Calculated properties

Task: estimate the r2SCAN shifted to the HSE06 gap result for monoclinic NaAgPuS3 (P2_1/m).
Answer: calculated optical absorption onset relative to Eg 0.12 eV, direct absorption edge (α = 10 μm⁻¹) 1.41 eV, optical absorption coefficient for vertical transitions at a wavelength of 589 nm 12 per μm and ideal solar cell efficiency η (thickness L = 0.5 μm, direct absorption) 28.9 %